DFT results

| crystal | symmetry | case | functional | remark | result |
|---|---|---|---|---|---|
| La4PdAg3 | Pmm2, #25 | -0.75% biaxial strain in the (001) plane | HISS+SOC | - | mean density of states in a window of roughly ±0.2 eV centred on EF 0.720 states/eV per atom; elastic strain energy 0.444 meV per atom; mean in-plane stress (negative in compression) -0.362 GPa |
| Sc3CuGa3Ge2 | P-62m, #189 | - | MACE-MPA-0 (machine-learned potential) | - | V/N 17 Å3/atom |
| La5InSe4 | I4/m | - | r2SCAN | - | V/N 30 Å3/atom |
| VMnFeMg | F-43m, #216 | - | PBEsol | doubtful | V/N 12 Å3/atom |